Calculated properties

A15 Mo3Al was studied in PBEsol, where its formation enthalpy equals -0.24 eV/atom.

Au3PS4 (Pmn21) was studied in PBEsol (remark: doubtful: it relaxed to a cell whose proportions differ from the given one's by over 8%), where its average electron effective mass equals 1.38 m_e.